Computed values

According to r2SCAN on PBEsol geometries, randomly distributed Mg_Ti substitutional defects in TiSi₂ (space group Fddd, orthorhombic) (19% of Ti sites, equivalent to 6.2 per 100 total lattice sites) has a rough share of the projected density of states at the Fermi level (on Ti) of 74 %, a rough share of the projected density of states at the Fermi level (on Si) of 26 % and a rough share of the projected density of states at the Fermi level (on Mg) of 0.0 %.
According to r2SCAN on PBEsol geometries, randomly placed Zn atoms on Co sites in CoSi2 (space group Fm-3m) (2.9 per 100 lattice sites, or 9% of the Co sites) has a rough share of the projected density of states at the Fermi level (on Co) of 74 %, a rough share of the projected density of states at the Fermi level (on Si) of 24 % and a rough share of the projected density of states at the Fermi level (on Zn) of 2 %.
According to r2SCAN on PBEsol geometries, randomly distributed Pd_Ir substitutional defects in Ir (space group Fm3̄m, cubic) (N_defects/N_sites = 2.9/100) has a rough share of the projected density of states at the Fermi level (on Ir) of 97 % and a rough share of the projected density of states at the Fermi level (on Pd) of 3 %.
At the r2SCAN on PBEsol geometries level, randomly distributed Zr_Mo substitutional defects in Mo (space group Im3̄m, cubic) (N_defects/N_sites = 12.0/100) shows a rough share of the projected density of states at the Fermi level (on Mo) of 92 % and a rough share of the projected density of states at the Fermi level (on Zr) of 8 %.
According to DFT (PBEsol), Co₆₅W₃₅ in amorphous form (melt-quench amorphous model, starting magnetic order ferromagnetic) (remark: not fully relaxed; a learned potential made the glass) has a rough share of the projected density of states at the Fermi level (on Co) of 79 % and a rough share of the projected density of states at the Fermi level (on W) of 21 %.
At the r2SCAN on PBEsol geometries level, randomly distributed S_W substitutional defects in W (space group Im3̄m, cubic) (N_defects/N_sites = 3.0/100) shows a rough share of the projected density of states at the Fermi level (on W) of 99 % and a rough share of the projected density of states at the Fermi level (on S) of 1 %.
At the r2SCAN on PBEsol geometries level, randomly distributed Ru_Cu substitutional defects in CuAl₂ (space group I4/mcm, tetragonal) (9% of Cu sites, equivalent to 2.9 per 100 total lattice sites) shows a rough share of the projected density of states at the Fermi level (on Cu) of 45 %, a rough share of the projected density of states at the Fermi level (on Al) of 40 % and a rough share of the projected density of states at the Fermi level (on Ru) of 15 %.
According to r2SCAN on PBEsol geometries, randomly distributed Ti_Ta substitutional defects in Ta (space group Im3̄m, cubic) (N_defects/N_sites = 6.0/100) has a rough share of the projected density of states at the Fermi level (on Ta) of 93 % and a rough share of the projected density of states at the Fermi level (on Ti) of 7 %.